First-principles data

- tetragonal MgCaSb [I4/mmm, no. 139]: DFT (PBEsol) mean atomic volume 26.1 Å³ per atom